DFT results

At the transition-state theory on optB88-vdW//r²SCAN+rVV10 level, the reaction SiMe(NMe2)3 → C7H20N3Si* + H* (by C-H scission; SiMe(NMe2)3 = tris(dimethylamino)(methyl)silane) on bare W(110) (1.13 nm² cell, gas at 10 Pa) (remark: r2SCAN+rVV10 missed its lab check on sticking probabilities; a lower path may exist; with estimated vibrations) shows a log10 of the rate constant of the reaction from the adsorbed state in s⁻¹ (250 °C) of 9.2.
According to transition-state theory on optB88-vdW//r²SCAN+rVV10, the reaction O-H* + Ru(EtCp)2 → O-Ru(EtCp)* + EtCpH (Ru(EtCp)2 = bis(ethylcyclopentadienyl)ruthenium) at a full inhibitor layer of CF3COOH (bound by CF3COOH + OH* → C2O2F3* + H2O; 3.4 per nm²) on OH-terminated amorphous SiO2 (4.1 OH nm⁻²) (10 Pa gas pressure, 1.45 nm² cell) (remark: not checked against measurements; a higher saddle may lie on the way; crowded by its periodic images; from a constrained structure, not a true saddle; one patch of a glass that a learned potential made; the slab has a lower form; with estimated vibrations) has a log10 of the rate constant of the reaction from the adsorbed state in s⁻¹ (250 °C) of -21.6.
According to transition-state theory on rev-vdW-DF2//r²SCAN+rVV10, the reaction Ru(tmm)(CO)3 → Ru(tmm)(CO)2* + CO (Ru(tmm)(CO)3 = tricarbonyl(trimethylenemethane)ruthenium) at a full inhibitor layer of acetylacetone (enol) (bound by Hacac + OH* → C5H7O2* + H2O; 3.6 per nm²) on OH-terminated amorphous Al2O3 (7.2 OH nm⁻²) (10 Pa gas pressure, 1.11 nm² cell) (remark: not checked against measurements; a higher saddle may lie on the way; a surface atom is drawn up, over an unknown barrier; an unconfirmed saddle; one patch of a glass that a learned potential made; the slab has a lower form; with estimated vibrations) has a log10 of the rate constant of the reaction from the adsorbed state in s⁻¹ (250 °C) of -13.1.
According to transition-state theory on HSE06-D3(BJ)//r²SCAN+rVV10, the reaction [C2H3O2]* + RuCpEt(CO)2 → [C2H3O2]Ru(C5H5)Et(CO)* + CO (RuCpEt(CO)2 = dicarbonyl(cyclopentadienyl)(ethyl)ruthenium) at a full inhibitor layer of acetic acid (bound by AcOH + NH2* → C2H3O2* + NH3; 4.3 per nm²) on amorphous Si3N4 with surface densities of 4.3 NH2 and 4.3 NH per nm² (10 Pa gas pressure, 1.16 nm² cell) (remark: not checked against measurements; from a constrained structure, not a true saddle; its edge-sharing tetrahedra may be unusually reactive; one patch of a glass that a learned potential made; the slab has a lower form; with estimated vibrations) has a log10 of the rate constant of the reaction from the adsorbed state in s⁻¹ (250 °C) of -12.1.
According to transition-state theory on rev-vdW-DF2//r²SCAN+rVV10, the reaction [C2H2N3]* + Hf(NMe2)4 → NMe2* + [C2H2N3]Hf(NMe2)3* (Hf(NMe2)4 = tetrakis(dimethylamido)hafnium) at a full inhibitor layer of 1,2,4-triazole (bound by triazole + OH* → C2H2N3* + H2O; 4.2 per nm²) on OH-terminated amorphous HfO2 (6.7 OH nm⁻²) (10 Pa gas pressure, 1.19 nm² cell) (remark: not checked against measurements; an unconfirmed saddle; one patch of a glass that a learned potential made; with estimated vibrations) has a log10 of the rate constant of the reaction from the adsorbed state in s⁻¹ (250 °C) of 0.5.
According to transition-state theory on rev-vdW-DF2//r²SCAN+rVV10, the reaction [C4H9S]* + HfCp(NMe2)3 → NMe2* + [C4H9S]Hf(C5H5)(NMe2)2 (HfCp(NMe2)3 = (cyclopentadienyl)tris(dimethylamido)hafnium) at a full inhibitor layer of butanethiol (bound by BuSH → C4H9S* + ½ H2; 5.7 per nm²), less one molecule per cell, on bare Ru(0001) (1.57 nm² cell, gas at 10 Pa) (remark: not checked against measurements; from a constrained structure, not a true saddle; with estimated vibrations) has a log10 of the rate constant of the reaction from the adsorbed state in s⁻¹ (250 °C) of -41.5.